| formula | case | functional | remark | result |
|---|---|---|---|---|
| N replacing O near the interface of an amorphous Al2O3 layer on amorphous InGaZnO4 | a-Al2O3 side, 1.4 Å from interface 2, site with 3 Al nearest neighbors | TASK | one site in one model; a metastable level in HSE06; includes a wider rearrangement of the stack; not converged with the cell's size; an unsure charge correction; the same calculation in HSE06 missed its lab check | transition level above valence band of amorphous InGaZnO4 (+4/+3) 2.11 eV |
| V_O with 2 N substituted for 2 adjacent O near the amorphous SiO2/amorphous InGaZnO4 interface (model 2) | 2.3 angstroms inside the InGaZnO4 (amorphous) from interface 1 | HSE06 | one site in one model; the glass itself may hold the carrier; involves a charge at which two N have bonded as N2 or its anion; the defect moves or rebonds away from this site; an unsure charge correction; its depth differs with its charge; this method missed its lab check | transition level above valence band of amorphous InGaZnO4 (+6/+5) 2.31 eV |